Computed values

Crystal & Symmetry & Theory & Calculated bandgap energy [eV] \\
\hline
cesium cadmium arsenide Cs$_4$CdAs$_2$ & R-3m & DFT (r2SCAN) & 0.87 \\